r2SCAN meta-GGA gives Al on Ga's site next to Ca on Ga's site in wurtzite GaN (P63mc) (charge -1) (remark: such values missed their lab check) a N 1s binding energy shift relative to defect-free bulk in the initial-state approximation (single atom 1.2 Å from the defect centre) of -1.65 eV, a N 1s binding energy shift relative to defect-free bulk in the initial-state approximation (single atom 2.4 Å from the defect centre) of -0.46 eV, a N 1s binding energy shift relative to defect-free bulk in the initial-state approximation (single atom 2.5 Å from the defect centre) of -0.50 eV, an initial-state ΔEB(N 1s), defective minus perfect crystal, for a single atom 2.8 Å from the defect centre (lower signed value of 2 site types there) of -1.41 eV, an initial-state N 1s core-level binding energy shift relative to the pristine crystal for an atom 2.8 Å from the defect center (higher value of 2 inequivalent site types at that distance) of -1.30 eV and a N 1s binding energy shift relative to defect-free bulk in the initial-state approximation (single atom 3.4 Å from the defect centre) of -0.59 eV.
r2SCAN meta-GGA predicts that a Be–Ga defect pair (Be_Al–Ga_Al) in wurtzite AlN (No. 186) (q = -1) (remark: such values missed their lab check) has a N 1s binding energy shift relative to defect-free bulk in the initial-state approximation (single atom 1.1 Å from the defect centre) of -0.66 eV, a N 1s binding energy shift relative to defect-free bulk in the initial-state approximation (single atom 2.1 Å from the defect centre) of -0.43 eV, an initial-state N 1s core-level binding-energy shift relative to the perfect crystal, averaged over 2 atoms 2.4 Å from the defect center of -0.91 eV, an initial-state N 1s core-level binding-energy shift relative to the perfect crystal, averaged over 2 atoms 3.1 Å from the defect center of -0.26 eV and a N 1s binding energy shift relative to defect-free bulk in the initial-state approximation (single atom 3.2 Å from the defect centre) of -0.95 eV.